First-principles data

PBEsol gives a neutral vacancy on the Ga sublattice (V<sub>Ga</sub>) (4-fold site) in tetragonal Ga<sub>2</sub>LaNiRu (P4/nmm) (supercell size: 30 atoms, reference: pure elements) (remark: doubtful: the cell's symmetry or starting geometry may have kept it from a lower structure) a defect formation energy of 1.89 eV.